Calculated properties

Q: What does r2SCAN+rVV10 give for RbNbS2 (P63/mmc)?
A: The hole mass in the heaviest direction is 0.60 mₑ, the holes' distance to the next band at their edge is 0.76 eV, the holes' least distance to the next band, among the states near their edge is 0.54 eV and the distance from the holes' edge to the other spin's is 0.00 eV.

Task: estimate the a calculation of effective masses (r2SCAN on HSE06's structure, without spin-orbit coupling) result for MgMo2O7 (P21/c) (remark: or more).
Answer: hole mass in the heaviest direction 50 mₑ

Task: estimate the r2SCAN+rVV10 result for HfSn2S4 (Pnma).
Answer: hole mass in the heaviest direction 4.12 mₑ, holes' distance to the next band at their edge 0.03 eV, holes' least distance to the next band, among the states near their edge 0.00 eV and distance from the holes' edge to the other spin's 0.00 eV

Q: What does r²SCAN give for Se2S (P2/c, no. 13)?
A: The hole mass in the heaviest direction is 2.27 mₑ, the holes' distance to the next band at their edge is 0.60 eV, the holes' least distance to the next band, among the states near their edge is 0.19 eV and the distance from the holes' edge to the other spin's is 0.00 eV.

Q: What does r2SCAN+rVV10 give for SnZrSi2Se6 (P-31c, no. 163)?
A: The hole mass in the heaviest direction is 1.90 mₑ, the holes' distance to the next band at their edge is 0.30 eV, the holes' least distance to the next band, among the states near their edge is 0.00 eV and the distance from the holes' edge to the other spin's is 0.00 eV.

Q: What does r2SCAN+rVV10 give for Pb12Bi2Se15 (I4/m)?
A: The hole mass in the heaviest direction is 0.30 mₑ, the holes' distance to the next band at their edge is 0.47 eV, the holes' least distance to the next band, among the states near their edge is 0.15 eV and the distance from the holes' edge to the other spin's is 0.00 eV.

Q: What does a calculation of effective masses (r2SCAN on HSE06's structure, without spin-orbit coupling) give for BeZn5Se4Br4 (P-42m, no. 111) (remark: or more)?
A: The hole mass in the heaviest direction is 50 mₑ.

Task: estimate the r²SCAN result for Hf3O3N2 (Cmcm).
Answer: hole mass in the heaviest direction 2.38 mₑ, holes' distance to the next band at their edge 0.17 eV, holes' least distance to the next band, among the states near their edge 0.11 eV and distance from the holes' edge to the other spin's 0.00 eV

Task: estimate the r2SCAN+rVV10 result for HfFe2Ge (Fm-3m, no. 225).
Answer: hole mass in the heaviest direction 0.44 mₑ, holes' distance to the next band at their edge 0.00 eV, holes' least distance to the next band, among the states near their edge 0.00 eV and distance from the holes' edge to the other spin's 0.00 eV

Task: estimate the r²SCAN result for CdAg2SiS4 (I-42m, no. 121) (remark: or more).
Answer: hole mass in the heaviest direction 50 mₑ

Q: What does r2SCAN+rVV10 give for Sn2Sr3O5S2 (I4/mmm, no. 139) (remark: or more)?
A: The hole mass in the heaviest direction is 50 mₑ.

Q: What does a calculation of effective masses (r2SCAN on HSE06's structure, without spin-orbit coupling) give for Zr3SnO8 (Pc) (remark: or more)?
A: The hole mass in the heaviest direction is 50 mₑ.

Q: What does r²SCAN give for Sr2OCl2 (Ibam) (remark: or more)?
A: The hole mass in the heaviest direction is 50 mₑ.

Q: What does r2SCAN+rVV10 give for InZnCdOF5 (Pna21, no. 33) (remark: or more)?
A: The hole mass in the heaviest direction is 50 mₑ.

Q: What does a calculation of effective masses (r2SCAN on HSE06's structure, without spin-orbit coupling) give for MgSeO4 (Imma, no. 74) (remark: or more)?
A: The hole mass in the heaviest direction is 50 mₑ.

Task: estimate the r2SCAN+rVV10 result for AuK (Fm-3m, no. 225).
Answer: hole mass in the heaviest direction 1.98 mₑ, holes' distance to the next band at their edge 1.05 eV, holes' least distance to the next band, among the states near their edge 0.96 eV and distance from the holes' edge to the other spin's 0.00 eV